Computed values

Calculations on YRuPtSi2 (I-4m2) with r2SCAN yield an electrons per atom (filled shells, Y 4d) of 2.1, a band centre from the Fermi level (filled shells, Y 4d) of -3.04 eV, an electrons per atom (filled shells, Ru 4d) of 7.5, a band centre from the Fermi level (filled shells, Ru 4d) of -2.82 eV, an electrons per atom (filled shells, Pt 5d) of 8.9 and a band centre from the Fermi level (filled shells, Pt 5d) of -4.88 eV.

Calculations on TiZn4 (Imma) with r2SCAN yield an electrons per atom (filled shells, Ti 3d) of 3.5, a band centre from the Fermi level (filled shells, Ti 3d) of -1.30 eV, an electrons per atom (filled shells, Zn 3d) of 10 and a band centre from the Fermi level (filled shells, Zn 3d) of -7.45 eV.

With r2SCAN, we obtain for Zr12ZnIn3 (P4/mmm) an electrons per atom (filled shells, In 5p) of 2.5 and a band centre from the Fermi level (filled shells, In 5p) of -2.31 eV.

With r²SCAN+rVV10, we obtain for Tl2GeSe2S (C2/m) an electrons per atom (filled shells, Se 4p) of 4.5, a band centre from the valence band top (filled shells, Se 4p) of -2.02 eV, an electrons per atom (filled shells, S 3p) of 4.5 and a band centre from the valence band top (filled shells, S 3p) of -2.98 eV.

Calculations on HfPS (Immm) with r2SCAN yield an electrons per atom (filled shells, Hf 5d) of 2.9, an electrons per atom (filled shells, P 3p) of 3.6, a band centre from the Fermi level (filled shells, P 3p) of -3.20 eV, an electrons per atom (filled shells, S 3p) of 4.6 and a band centre from the Fermi level (filled shells, S 3p) of -3.54 eV.

Calculations on MgCrV3S8 (R3m) with r2SCAN yield an electrons per atom (filled shells, Cr 3d) of 4.7, a band centre from the Fermi level (filled shells, Cr 3d) of -2.39 eV, an electrons per atom (filled shells, V 3d) of 3.6, a band centre from the Fermi level (filled shells, V 3d) of -2.47 eV, an electrons per atom (filled shells, S 3p) of 4.7 and a band centre from the Fermi level (filled shells, S 3p) of -3.18 eV.

With r2SCAN, we obtain for ThMgPd2Ge2 (P-3m1) an electrons per atom (filled shells, Ge 4s) of 1.4, a band centre from the Fermi level (filled shells, Ge 4s) of -8.88 eV, an electrons per atom (filled shells, Ge 4p) of 3.2 and a band centre from the Fermi level (filled shells, Ge 4p) of -2.92 eV.

Calculations on Y2Te4O11 (C2/c) with r2SCAN yield an electrons per atom (filled shells, O 2p) of 5.0 and a band centre from the valence band top (filled shells, O 2p) of -2.62 eV.

With r2SCAN, we obtain for Mn5Rh6Zn (Immm) an electrons per atom (filled shells, Mn 3d) of 5.5, a band centre from the Fermi level (filled shells, Mn 3d) of -2.81 eV, an electrons per atom (filled shells, Rh 4d) of 8.5, a band centre from the Fermi level (filled shells, Rh 4d) of -2.54 eV, an electrons per atom (filled shells, Zn 3d) of 10 and a band centre from the Fermi level (filled shells, Zn 3d) of -6.85 eV.

With r²SCAN+U, we obtain for ytterbium chromite orthochromite an electrons per atom (filled shells, O 2p) of 5.0 and a band centre from the valence band top (filled shells, O 2p) of -3.37 eV.

With r2SCAN, we obtain for Nb3Co8Pt (P3m1) an electrons per atom (filled shells, Nb 4d) of 4.4, a band centre from the Fermi level (filled shells, Nb 4d) of -2.49 eV, an electrons per atom (filled shells, Co 3d) of 7.7, a band centre from the Fermi level (filled shells, Co 3d) of -2.85 eV, an electrons per atom (filled shells, Pt 5d) of 8.9 and a band centre from the Fermi level (filled shells, Pt 5d) of -3.95 eV.

Calculations on LaPd2Si2 (I4/mmm) with r2SCAN yield an electrons per atom (filled shells, La 5d) of 2.2, a band centre from the Fermi level (filled shells, La 5d) of -2.56 eV, an electrons per atom (filled shells, La 4f) of 0.2, a band centre from the Fermi level (filled shells, La 4f) of -2.29 eV, an electrons per atom (filled shells, Pd 4d) of 9.2 and a band centre from the Fermi level (filled shells, Pd 4d) of -3.63 eV.

Calculations on In2Ga8Al (P4/mmm) with r2SCAN yield an electrons per atom (filled shells, In 5s) of 1.2, a band centre from the Fermi level (filled shells, In 5s) of -4.49 eV, an electrons per atom (filled shells, In 5p) of 1.6, a band centre from the Fermi level (filled shells, In 5p) of -3.82 eV, an electrons per atom (filled shells, Ga 4s) of 1.2 and a band centre from the Fermi level (filled shells, Ga 4s) of -5.67 eV.

With r²SCAN+U+rVV10, we obtain for HgMnI2 (R-3m) an electrons per atom (filled shells, Hg 5d) of 10, a band centre from the valence band top (filled shells, Hg 5d) of -4.34 eV, an electrons per atom (filled shells, Mn 3d) of 5.2, a band centre from the valence band top (filled shells, Mn 3d) of -4.08 eV, an electrons per atom (filled shells, I 5p) of 5.5 and a band centre from the valence band top (filled shells, I 5p) of -2.30 eV.

Calculations on Y6Ag2Zn (Immm) with r2SCAN yield an electrons per atom (filled shells, Y 4d) of 2.1, a band centre from the Fermi level (filled shells, Y 4d) of -1.22 eV, an electrons per atom (filled shells, Ag 4d) of 9.7, a band centre from the Fermi level (filled shells, Ag 4d) of -5.47 eV, an electrons per atom (filled shells, Zn 3d) of 9.9 and a band centre from the Fermi level (filled shells, Zn 3d) of -6.96 eV.

With r2SCAN, we obtain for CsMgInF6 (Imma) an electrons per atom (filled shells, Cs 5p) of 6.0, a band centre from the valence band top (filled shells, Cs 5p) of -4.82 eV, an electrons per atom (filled shells, In 5s) of 0.4, a band centre from the valence band top (filled shells, In 5s) of -4.55 eV, an electrons per atom (filled shells, In 5p) of 0.5 and a band centre from the valence band top (filled shells, In 5p) of -2.90 eV.

Calculations on SrCu2GaSi (Imm2) with r2SCAN yield an electrons per atom (filled shells, Cu 3d) of 9.8, a band centre from the Fermi level (filled shells, Cu 3d) of -3.15 eV, an electrons per atom (filled shells, Ga 4s) of 1.3, a band centre from the Fermi level (filled shells, Ga 4s) of -6.53 eV, an electrons per atom (filled shells, Ga 4p) of 2.6 and a band centre from the Fermi level (filled shells, Ga 4p) of -3.14 eV.

Calculations on Sn3GeSe4 (Pmn21) with r²SCAN+rVV10 yield an electrons per atom (filled shells, Se 4p) of 4.4 and a band centre from the valence band top (filled shells, Se 4p) of -3.58 eV.

With r²SCAN+rVV10, we obtain for TcI3Cl (C2/m) an electrons per atom (filled shells, Tc 4d) of 5.6, a band centre from the valence band top (filled shells, Tc 4d) of -3.06 eV, an electrons per atom (filled shells, I 5p) of 5.1, a band centre from the valence band top (filled shells, I 5p) of -2.27 eV, an electrons per atom (filled shells, Cl 3p) of 5.4 and a band centre from the valence band top (filled shells, Cl 3p) of -2.64 eV.

With r2SCAN, we obtain for Ni2Sc3B2N3 (I4/mmm) an electrons per atom (filled shells, Ni 3d) of 8.7, a band centre from the Fermi level (filled shells, Ni 3d) of -2.76 eV, an electrons per atom (filled shells, Sc 3d) of 1.5, a band centre from the Fermi level (filled shells, Sc 3d) of -3.80 eV, an electrons per atom (filled shells, B 2p) of 2.3 and a band centre from the Fermi level (filled shells, B 2p) of -5.07 eV.

Calculations on ZrSnSe4 (Cmc21) with r²SCAN+rVV10 yield an electrons per atom (filled shells, Zr 4d) of 2.8, an electrons per atom (filled shells, Sn 5s) of 1.5, a band centre from the valence band top (filled shells, Sn 5s) of -6.87 eV, an electrons per atom (filled shells, Sn 5p) of 2.0, an electrons per atom (filled shells, Se 4p) of 4.4 and a band centre from the valence band top (filled shells, Se 4p) of -3.23 eV.

Calculations on Sr2Cu3ZnSb4 (P-4m2) with r2SCAN yield an electrons per atom (filled shells, Sb 5p) of 4.2 and a band centre from the Fermi level (filled shells, Sb 5p) of -3.40 eV.

With r2SCAN, we obtain for CaMnTa2N4 (Cmcm) an electrons per atom (filled shells, Mn 3d) of 5.5, a band centre from the Fermi level (filled shells, Mn 3d) of -3.29 eV, an electrons per atom (filled shells, Ta 5d) of 3.1, a band centre from the Fermi level (filled shells, Ta 5d) of -4.76 eV, an electrons per atom (filled shells, N 2p) of 4.3 and a band centre from the Fermi level (filled shells, N 2p) of -5.33 eV.

With r²SCAN+rVV10, we obtain for C14H11ClN2O (P-1) an electrons per atom (filled shells, N 2p) of 3.8, a band centre from the valence band top (filled shells, N 2p) of -5.22 eV, an electrons per atom (filled shells, Cl 3p) of 5.1 and a band centre from the valence band top (filled shells, Cl 3p) of -3.37 eV.